DFT results

- fcc barium(111) slab, 7.1 Å film: LDA γ<sub>surf</sub> 0.39 J m⁻²